Within transition-state theory on rev-vdW-DF2//r2SCAN+rVV10, the reaction Ru(tmm)(CO)3 → Ru(tmm)(CO)2* + CO* (Ru(tmm)(CO)3 = tricarbonyl(trimethylenemethane)ruthenium) at a full inhibitor layer of bis(dimethylamino)dimethylsilane (bound by SiMe2(NMe2)2 → SiC4H12N* + C2H6N*; 1.1 per nm²) on bare TiN(100) (1.78 nm² cell, gas at 10 Pa) (remark: not checked against measurements; its electronic state is in doubt; no saddle was found; the products lie above the transition state; with estimated vibrations) is found to have a log10(forward TOF / s⁻¹) at 250 °C, without the back reaction of -5.0.
The reaction MoO2Cl2 → MoO2Cl* + Cl* at a full inhibitor layer of diethyl sulfide (bound by Et2S → C2H5S* + C2H5*; 2.6 per nm²) on bare molybdenum(110) (1.54 nm² cell, gas at 10 Pa) was studied in transition-state theory on rev-vdW-DF2//r2SCAN+rVV10 (remark: not checked against measurements; the inhibitors move aside, over an unknown barrier; with estimated vibrations), where its log10(forward TOF / s⁻¹) at 400 °C, without the back reaction equals 4.2.
Within transition-state theory on ωB97M-V//r2SCAN+rVV10, the reaction [CHO2]* + HfCl4 → Cl* + [CHO2]HfCl3* at a full inhibitor layer of HCOOH (bound by HCOOH + OH* → CHO2* + H2O; 6.7 per nm²) on non-crystalline HfO₂ with 6.7 surface OH groups per square nanometer (1.19 nm² cell, gas at 10 Pa) (remark: not checked against measurements; from a constrained structure, not a true saddle; one patch of a glass that a learned potential made; the constraint may raise the top; the top lies beyond the product, and no barrier on the way was located; with estimated vibrations) is found to have a log10(forward TOF / s⁻¹) at 250 °C, without the back reaction of 4.1.
Within transition-state theory on HSE06-D3(BJ)//r2SCAN+rVV10, the reaction Hf(NMe2)4 → HfC8H24N4(H2)* (in which the surface's O-H bond parts, with what it took from the surface in brackets; Hf(NMe2)4 = tetrakis(dimethylamido)hafnium) on W native oxide, modeled as a-WO₃ with 4.1 OH/nm² (1.46 nm² cell, gas at 10 Pa) (remark: r2SCAN+rVV10 missed its lab check on sticking probabilities; no saddle was found; one patch of a glass that a learned potential made) is found to have a log10(forward TOF / s⁻¹) at 250 °C, without the back reaction of 4.1.